Calculated properties

AlB4N4P in Cm by TM (remark: doubtful: it includes the strain energy of another functional's geometry) -> E_mix (ref. B5N4P and Al5N4P, both Imm2) 56.00 meV per atom